First-principles data

LAK on r2SCAN geometries run on amorphous multicomponent oxide with In, Ga and Zn cations in a mole ratio of 1:3:6, O vacancy (charge +1; the missing O was bonded to 1 In, 1 Ga and 2 Zn; nearest metals Ga at 1.9 Å, Zn at 2.0 Å, Zn at 2.3 Å, In at 2.8 Å and Ga at 3.5 Å) (remark: not checked against measurements; a learned potential made the glass; this form is never the stable one in HSE06) finished: standard deviation of the whole ESR pattern from In, Ga and H hyperfine splittings = 41.3 mT, standard deviation of the whole ESR pattern from In, Ga and H hyperfine splittings (without the nucleus that adds most) = 8.3 mT, participation ratio of the spin (as a share of a cell of about 150 atoms) = 0.058
B2GP-PLYP-D3(BJ)//ωB97X-D3(BJ) run on the gas-phase dissociation CoCl(NH2) → Co(NH2) + Cl (remark: not checked against measurements; an electronic state is unsure) finished: bond dissociation energy at 0 K = 4.69 eV